Calculated properties

Formula  Case  Functional  Remark  Result
OH-terminated amorphous SiO₂ (4.1 OH nm⁻²)  band of the symmetric Si-Cl stretch of Cl bonded to Si (one mode per cell) at the reacting site before the step O-H* + O-SiCl3* → (O)2SiCl2* + HCl (earlier: SiCl4 binds at O-H and loses Cl as HCl), cell area 1.5 nm²  PBEsol  not checked against measurements; one small patch, and a learned potential made the glass; less sure, as it couples to atoms that were held; rough, from few k-points  in-plane infrared intensity Ix + Iy per cell 52 km/mol
amorphous InGaZnO4 with 6.9 OH per nm²  band of the antisymmetric C-H stretch of CH3 bonded to Ga (4 modes per cell) at the reacting site before the step O-GaMe2* + H2O → O-GaMe(OH)* + CH4 (earlier: GaMe3 binds at O-H and loses Me as CH4), 1.2 nm² cell  r2SCAN+rVV10  not checked against measurements; one small patch, and a learned potential made the glass  IR intensity per cell from the dynamic dipole normal to the surface 20 km/mol
β-Si₃N₄(0001) surface terminated with 6.0 NH₂ and 6.0 NH per nm²  band of the wag of CH2 bonded to C and N (mixed with the umbrella of CH3 bonded to C; one mode per cell) at the reacting site after the step N-Hf(NH2)(NEtMe)2* + NH3 → N-Hf(NH2)2(NEtMe)* + HNEtMe (earlier: Hf(NEtMe)4 binds at N-H and loses NEtMe as HNEtMe, then NH3 replaces the grafted group's NEtMe with NH2, releasing HNEtMe), cell area 1.5 nm²  PBEsol  not checked against measurements; the product may have lower forms; rough, from few k-points  in-plane infrared intensity Ix + Iy per cell 50 km/mol
pristine Mo(110) slab  band of the symmetric C-H stretch of CH3 bonded to O (one mode per cell) at the reacting site before the step OMe* → O* + CH3* (earlier: OMe is adsorbed alone), cell area 1.1 nm²  PBEsol  not checked against measurements  IR intensity per cell from the dynamic dipole normal to the surface 17 km/mol